tetragonal BaCaZr2O6 (P4/mmm); vdW-DF-cx (remark: doubtful: it includes the strain energy of another functional's geometry); ΔH_f: -3.50 eV atom⁻¹
tetragonal In3GaSe4 (I-42m), +1% biaxial strain in the (001) plane, other dimensions held; LDA; lowest zone-centre optic mode frequency (negative when imaginary): -35.68 cm^-1
rutile GeO2 (P42/mnm), +1% biaxial strain in the (001) plane, other dimensions held; PBEsol; E(ε) − E(0): 2.316 meV per atom; average in-plane normal stress (+ tensile, − compressive): 4.366 GPa
tetragonal Al4PSbAs2 (I-4), +2.4% biaxial strain in the (001) plane; PET-OMAD-S (machine-learned potential); E(ε) − E(0): 8.009 meV per atom; average in-plane normal stress (+ tensile, − compressive): 2.202 GPa
4H-SiC; PBE+D3; calculated band gap: 2.28 eV; vs experiment: band gap 3.26 eV (4H, indirect)
MnFe2Pd3Ni6 (Pmm2); PBE; N(E) within ~0.4 eV of E_F: 0.781 states/eV per atom; spin polarization around the Fermi energy: -42.79 %; max. atomic spin moment m_s: 3.490 μB
Al3InN4 (Pm-3m); LDA (remark: without LO-TO splitting); ω_max(Γ): 753 cm^-1
rhombohedral La2Mn5B2 (R-3m); PBE; unit-cell parameter a: 5.357 Å; lattice constant c: 31.55 Å
tetragonal Hf2TiP2O (I4/mmm); SevenNet-0 (machine-learned potential); bulk modulus K: 146 GPa
monoclinic CdMnTe2 (Cm), -0.75% uniaxial strain along [010]; PBEsol; max. atomic spin moment m_s: 4.005 μB; E(ε) − E(0): 0.233 meV per atom; uniaxial stress (tension positive): -0.289 GPa
monoclinic CdHg4ZnS6 (Cm); PBEsol; bulk modulus K: 63 GPa
VZn2Al (P4/mmm), -1% biaxial strain in the (100) plane; PET-MAD-S 1.6 (machine-learned potential) (remark: without LO-TO splitting); ω_max(Γ): 354 cm^-1